Calculated properties

Q: What does DFT (r2SCAN) give for the (110) surface of MoHfN2O2 [C2/m] (7.5 Å thick)?
A: The average nearest-neighbor distance ⟨dNN⟩ is 1.849 Å, the vertical distance between the film's topmost and bottommost nuclei is 6.615 Å and the minimum nearest-neighbour distance is 1.711 Å.

Q: What does DFT (PBE) give for the (11-20) surface of pilsenite (Bi4Te3) [R-3m] (8.9 Å film)?
A: The average nearest-neighbor distance ⟨dNN⟩ is 2.990 Å, the vertical distance between the film's topmost and bottommost nuclei is 6.665 Å and the minimum nearest-neighbour distance is 2.882 Å.

Q: What does DFT (PBE) give for the (010) surface of FeB-type HfSi [Pnma] (7.6 Å film)?
A: The average nearest-neighbor distance ⟨dNN⟩ is 2.545 Å, the vertical distance between the film's topmost and bottommost nuclei is 5.835 Å and the minimum nearest-neighbour distance is 2.414 Å.

Task: estimate the DFT (PBEsol) result for the (100) surface of NiPtGeSi [Pmn2_1] (5.3 Å thick).
Answer: average nearest-neighbor distance ⟨dNN⟩ 2.317 Å, vertical distance between the film's topmost and bottommost nuclei 3.568 Å and minimum nearest-neighbour distance 2.227 Å

Task: estimate the DFT (PBE) result for the (111) surface of cubic SnMg2 (11.8 Å thick).
Answer: average nearest-neighbor distance ⟨dNN⟩ 2.890 Å, vertical distance between the film's topmost and bottommost nuclei 9.264 Å and minimum nearest-neighbour distance 2.840 Å

Task: estimate the DFT (PBEsol) result for the (101) surface of Cr2BaAs2 [I4/mmm] (7.6 Å thick) (remark: not the ground state; doubtful).
Answer: average nearest-neighbor distance ⟨dNN⟩ 2.551 Å, vertical distance between the film's topmost and bottommost nuclei 5.950 Å and minimum nearest-neighbour distance 2.360 Å

Task: estimate the DFT (PBE) result for the (110) surface of L10 PtZn [P4/mmm] (18.3 Å film).
Answer: average nearest-neighbor distance ⟨dNN⟩ 2.677 Å, vertical distance between the film's topmost and bottommost nuclei 16.46 Å and minimum nearest-neighbour distance 2.623 Å

Q: What does DFT (PBE) give for the (11-20) surface of MoWC [R3m] (6.0 Å thick)?
A: The average nearest-neighbor distance ⟨dNN⟩ is 2.033 Å, the vertical distance between the film's topmost and bottommost nuclei is 4.477 Å and the minimum nearest-neighbour distance is 1.963 Å.